Computed values

PBEsol (partly with r2SCAN force constants) + T-matrix and Boltzmann transport run on zinc-blende GaAs, H_i center, +1 charge state, excluding phonon scattering by free carriers (remark: the same calculation in r2SCAN missed its lab check on dopants that give free carriers; the defect's scattering is probably a little low; from a small supercell, whose images affect the defect strongly; rough, as an atom is too loosely held to be harmonic) finished: defect concentration nd that lowers κL by 10% at 300 K = 6.4e+18 cm^-3, defect concentration nd that lowers κL by 50% at 300 K = 1.6e+20 cm^-3